First-principles data

1. Sc$_6$Ni$_5$Ga (space group Cmmm, No. 65): r²SCAN Sc 3d partial density of states at the Fermi level per eV per Sc atom 0.57, Ni 3d partial density of states at the Fermi level per eV per Ni atom 0.53, Ga 4s partial density of states at the Fermi level per eV per Ga atom 0.033, Ga 4p partial density of states at the Fermi level per eV per Ga atom 0.62
2. zirconium fluoride (space group P2$_1$/c, No. 14): r²SCAN elastic constant C$_{44}$ 42.2 GPa, elastic constant C$_{55}$ 32.2 GPa, elastic constant C$_{66}$ 96.8 GPa, elastic constant C$_{15}$ -11.6 GPa, elastic constant C$_{25}$ -4.6 GPa, elastic constant C$_{35}$ -38.8 GPa
3. SrRu$_4$B$_4$ (space group P4$_2$/n, No. 86): r²SCAN formation energy -0.4 eV/atom
4. Sc$_4$Ga$_3$Ge (space group Pmm2, No. 25): r²SCAN net spin moment 0.1 μ_B/atom
5. Sc$_6$Ru$_5$As (space group Immm, No. 71): r²SCAN unscreened Drude plasma frequency ħω_p 4.19 eV, minimum principal-axis bare plasma energy ħω_p,min 2.67 eV, energy of the lowest-lying plasmon 12.90 eV, solar absorptance α$_s$ (opaque) 43 %, T$_{lum}$ (film thickness 10 nm) 30 %, bandwidth of hyperbolic dispersion 0.00 eV
6. Sc$_2$AgAl$_8$ (space group P4/mmm, No. 123): r²SCAN small-sphere absorption in water over the 400–700 nm range 9.5 μm²/μm³, small-sphere absorption in water over the 700–1350 nm range 5.2 μm²/μm³
7. BaFe2P4 (space group I4/mmm): r²SCAN main component V$_{zz}$ of the EFG tensor at P -7.83 ×10²¹ V/m², η$_Q$(P) 0.97
8. CaLaZn3 (space group Cmcm): r²SCAN average partial charge on calcium by Bader partitioning 1.30 e, average partial charge on lanthanum by Bader partitioning 1.38 e, average partial charge on zinc by Bader partitioning -0.89 e